FeSbAs (Pmn21) by r2SCAN → largest site-resolved magnetic moment 1.89 Bohr magnetons, spontaneous magnetization 0.00 T, absolute value of the spin polarization at EF 0.0 %, min(E_non-FM) − EFM -17 meV per magnetic atom
NiMnS2 (R3m) by r2SCAN+rVV10 → largest site-resolved magnetic moment 3.90 Bohr magnetons, spontaneous magnetization 0.50 T, absolute value of the spin polarization at EF 62 %, min(E_non-FM) − EFM 14.1 meV per magnetic atom
Ba2ZrTcO6 (I4/mcm) by r2SCAN → largest site-resolved magnetic moment 1.56 Bohr magnetons, spontaneous magnetization 0.00 T, min(E_non-FM) − EFM -269 meV per magnetic atom
Ti3V3BP2 (P-62m) by r2SCAN → largest site-resolved magnetic moment 0.72 Bohr magnetons, spontaneous magnetization 0.25 T, absolute value of the spin polarization at EF 51 %, min(E_non-FM) − EFM 25 meV per magnetic atom